Computed values

crystal, space group, functional, result
BiIr4S8, C2/m, r2SCAN, enthalpy of formation -0.53 eV atom⁻¹
AgCuO4Ru, Imma, r2SCAN+U, "silver 4d occupation number per atom 9.7; silver 4d band centre (filled states only, valence band top at zero) -2.20 eV; copper 3d occupation number per atom 9.3; copper 3d band centre (filled states only, valence band top at zero) -3.87 eV; ruthenium 4d occupation number per atom 5.6; ruthenium 4d band centre (filled states only, valence band top at zero) -4.36 eV"